Calculated properties

compound; symmetry; functional; magnetization M [Bohr magnetons per atom]
hexagonal Co3InSn5; P6/mmm; r²SCAN; 0.14
orthorhombic ordered Sr0.5Ca2.5Mg; Immm; r²SCAN; 0.05
tetragonal F6Mn2V; P42/mnm; r²SCAN+U; 0.00
rhombohedral Br6KLi2Np; R3; r²SCAN+rVV10; 0.40